Simulation summary

Compound, Space group, System, Theory, Substitution energy [eV]
hexagonal SrIn₂As₂, #194, "Pb substitutional on As (Pb(As)), sublattice concentration 1/12", MACE-MPA-0 (machine-learned potential), 1.48